Computed values

optB88-vdW gives In2SiGeO7 (P21) (remark: doubtful: it includes the strain energy of another functional's geometry) an excess enthalpy over a mechanical mixture of P21/c In₂Si₂O₇ and P21/c In₂Ge₂O₇ of 5.809 meV atom⁻¹.